Crystal & Space group & Case & Functional & Remark & Vacuum work function [eV] \\
\hline
Ga$_3$PtSc$_2$YGe$_2$ & Amm2 & (010) face, film thickness 5.9 Å & r²SCAN+SOC & doubtful & 3.62 \\